Compound, System, Method, Remark, "Shift in the top-electrode electron injection barrier, referenced to the stoichiometric interface [eV]"
a shorted capacitor of polar (Pca21) ZrO2 (001) between Mo(110) electrodes, "8 cation planes thick, bcc Mo strained to fit the film, abrupt single-domain model, polarization counted from cubic fluorite, with 1/2 F added for each outermost cation at its top interface, polarized away from the top interface", TASK on r²SCAN+rVV10 geometries, not checked against measurements, 0.04
polar o-phase (Pca21) Hf0.5Zr0.5O2(001) with RuAl(110) top and bottom contacts shorted together, "8-cation-plane ordered film, CsCl-type RuAl strained to the film lattice, abrupt single-domain model, cubic fluorite as the zero of polarization, 1/2 H added for every outermost cation at the top interface, P directed away from it", RPBE on r²SCAN+rVV10 geometries, not checked against measurements, -0.14
ferroelectric Pca2_1 Hf0.5Zr0.5O2(001) film sandwiched between W(110) electrodes under short-circuit conditions, "8 cation planes thick, ordered alloy, bcc W strained to fit the film, abrupt single-domain model, polarization counted from cubic fluorite, with Ti in place of all the outermost cations at its top interface, polarized toward the top interface", PBEsol on r²SCAN+rVV10 geometries, not checked against measurements, 0.12
ferroelectric Pca2_1 HfO2(111) film sandwiched between Ru(0001) electrodes under short-circuit conditions, "6 cation planes thick, hcp Ru strained to fit the film, abrupt single-domain model, polarization counted from cubic fluorite, with 1/2 O added and 1/2 H added for each outermost cation at its top interface, polarized away from the top interface", TASK on r²SCAN+rVV10 geometries, not checked against measurements, 0.52
ferroelectric Pca2_1 Hf0.5Zr0.5O2(001) film sandwiched between Mo(110) electrodes under short-circuit conditions, "8 cation planes thick, ordered alloy, bcc Mo strained to fit the film, single domain, polarization counted from cubic fluorite, with Si in place of all the outermost cations at its top interface, polarized away from the top interface", TASK on r²SCAN+rVV10 geometries, not checked against measurements, 0.06
a shorted capacitor of polar (Pca21) Hf0.5Zr0.5O2 (001) between N-ended TiN(111) electrodes, "8 cation planes thick, ordered alloy, rock-salt TiN strained to fit the film, abrupt single-domain model, polarization counted from cubic fluorite, with 1 O removed for each outermost cation at its top interface, polarized away from the top interface", LDA on r²SCAN+rVV10 geometries, not checked against measurements; an electrode reconstructed in the reference capacitor, -0.40
a shorted capacitor of wurtzite Al0.67Sc0.33N (0001) between Ti-ended TiN(111) electrodes, "8 cation planes thick, ordered alloy with zigzag chains of the rarer cation, rock-salt TiN strained to fit the film, abrupt single-domain model, with Al in place of all the outermost cations at its top interface, polarized toward the top interface", PBEsol on r²SCAN+rVV10 geometries, not checked against measurements; the electrode is strained by up to 5.6%, -0.12
wurtzite Al0.67Sc0.33N(0001) thin-film capacitor with its top and bottom Mo(110) electrodes shorted together, "8 cation planes thick, ordered alloy with zigzag chains of the rarer cation, bcc Mo strained to fit the film, abrupt single-domain model, with Hf in place of all the outermost cations at its top interface, polarized away from the top interface", RPBE on r²SCAN+rVV10 geometries, not checked against measurements, -0.10
short-circuited TiN(111)/HfO2(001)/TiN(111) capacitor with a polar Pca2_1 film and Ti-terminated electrodes, "8 cation planes thick, rock-salt TiN strained to fit the film, abrupt single-domain model, polarization counted from cubic fluorite, with 1/2 O removed and 1/2 N added for each outermost cation at its top interface, polarized toward the top interface", r²SCAN+rVV10, "not checked against measurements; a band edge is near the Fermi level in r2SCAN+rVV10, so carriers may spill into the film; electrons in the film probably pin an interface's barrier", -1.00